Q: What does a learned potential, on a structure that the potential relaxed and DFT didn't give for Pt2HfIn intermetallic (space group Fm-3m, cubic)?
A: The volume by a learned potential, on a structure that it relaxed and DFT didn't is 17.46 Å³ per atom, the formation energy by a learned potential, on a structure that it relaxed and DFT didn't is -0.872 eV per atom and the energy above rivals by a learned potential, on a structure that it relaxed and DFT didn't is 36 meV per atom.

Q: What does a learned potential, on a structure that the potential relaxed and DFT didn't give for the titanium silver boride TiAgB (space group P-3m1, trigonal)?
A: The volume by a learned potential, on a structure that it relaxed and DFT didn't is 12.96 Å³ per atom, the formation energy by a learned potential, on a structure that it relaxed and DFT didn't is -0.461 eV per atom and the energy above rivals by a learned potential, on a structure that it relaxed and DFT didn't is 86 meV per atom.

Q: What does a learned potential, on a structure that the potential relaxed and DFT didn't give for HfPd3In2 (space group P4/mmm)?
A: The volume by a learned potential, on a structure that it relaxed and DFT didn't is 17.44 Å³ per atom, the formation energy by a learned potential, on a structure that it relaxed and DFT didn't is -0.685 eV per atom and the energy above rivals by a learned potential, on a structure that it relaxed and DFT didn't is 52 meV per atom.